rSCAN run on K₃SO₂ (P3) (remark: doubtful: it includes the strain energy of another functional's geometry) finished: ΔE_mix vs. P-62m KS and P-62m KO = -26.29 meV atom⁻¹